DFT results

OH on N's site in free-standing monolayer h-BN
functional: dielectric-dependent range-separated hybrid r2SCAN
remark: such values missed their lab check
transition level above valence band (+2/0): 1.06 eV
transition level relative to the vacuum level (+2/0): -6.79 eV